Calculated properties

According to r2SCAN meta-GGA, Cs2Sn2O5 (space group C2/m) has an electron effective mass of 0.37 mₑ.
According to DFT-LDA, Zn6SSe2Te3 (space group Pmm2) has an electron effective mass of 0.10 mₑ.